Calculated properties

In$_2$GaAlP$_4$ (#160), external pressure of 3 GPa | PBEsol | average volume per atom: 22 Å³ per atom
MgV2F8 (I4/mmm) | PBE+U | average volume per atom: 11 Å³ per atom